DFT results

compound & space group & system & theory & result \\
\hline
imiterite (Ag2HgS2) & P21/c & (100) surface, 11.6 Å film & TASK & ionization energy 5.6 eV \\
monoclinic RhInF6 & C2/m, no. 12 & two-dimensional crystal, 3 layers & HSE06+D3 & calculated smallest direct gap 3.995 eV \\
monoclinic Ni2Pd6Fe7Mn & C2, no. 5 & - & DFT-PBEsol & volume 13 Å³ per atom \\
orthorhombic Ga3NiPt4La2 & C222, no. 21 & lead incorporated on the gallium sublattice (5-fold site), 1 in 9 & r2SCAN+SOC & density of states within about 0.4 eV of the Fermi level 0.583 states/eV per atom \\